DFT results

H absorbed interstitially below the stepped Rh(211) surface, 1.4 H nm⁻², minimum-energy subsurface site no deeper than 2.15 Å
functional: RPBE on rescaled rev-vdW-DF2 geometries
remark: the same calculation in rev-vdW-DF2 missed its lab check on pure metals
reaction energy ΔE for 1/2 H₂(g) → absorbed H (ΔE < 0 exothermic): 0.29 eV
E_rel with respect to H_ads: 0.74 eV